First-principles data

Q: What does rev-vdW-DF2//r2SCAN+rVV10 give for the etch step (*N)2(*NH)SiF + HF(g) → (*N)(*NH)SiF2 + *NH (HF breaking the Si-N back bond (to *N)) on amorphous Si3N4 surface terminated with 4.3 NH2 and 4.3 NH per nm² (Si site with initial bond lengths Si-F 1.61 Å and Si-N 1.70, 1.78, 1.82 Å, breaking the 1.78 Å bond, 1.16 nm² cell) (remark: r2SCAN+rVV10 missed its lab check on barriers; a higher saddle may lie on the way; its edge-sharing tetrahedra may be unusually reactive; one patch of a glass that a learned potential made; one site of one small amorphous model; the surface is metastable, as it has a lower form)?
A: The transition-state energy (relative to the separated reactants) is 0.67 eV and the reverse barrier is 1.77 eV.

Task: estimate the r2SCAN+rVV10 result for the reaction O-H* + SiH3(NiPr2) → O-SiH3* + HNiPr2 (first ligand exchange) on dried amorphous SiO2, with strained, exposed Si and 1.4 free OH per nm² (lateral cell size 1.45 nm²) (remark: this method missed its lab check on barriers; one patch of a glass that a learned potential made).
Answer: transition-state energy (relative to the separated reactants) -0.64 eV, reverse barrier (from the adsorbed products) 0.87 eV and overall barrier (largest rise from any state to a later one, desorption included) 0.70 eV

Q: What does r2SCAN on r2SCAN+rVV10 geometries give for the reaction Ge-S + H2 → Ge-H + H-S of one molecule with one Ge-S bond in GeS2 (amorphous) (one site picked for a low-lying product, d(Ge–S) = 2.14 Å, ∠Ge–S–Ge = 104°, attacked Ge bound to 3 S, leaving S to 2 Ge) (remark: barely checked against measurements; a learned potential made the glass; probably about 0.2 eV too low, to judge by coupled cluster on molecules; the attacked bond doesn't fully break)?
A: The transition-state energy (relative to the free gas and the empty glass) is 1.24 eV and the activation barrier (from the molecule's lowest state beside the bond) is 1.25 eV.

Task: estimate the r2SCAN+rVV10 result for the reaction Ge-Ge + H2S → Ge-SH + H-Ge of one molecule with one Ge-Ge bond in GeSe (amorphous) (lowest of all such bonds tested) (remark: barely checked against measurements; a learned potential made the glass; probably about 0.2 eV too low, to judge by coupled cluster on molecules; includes a lasting rearrangement of the glass).
Answer: transition-state energy (relative to the free gas and the empty glass) 0.87 eV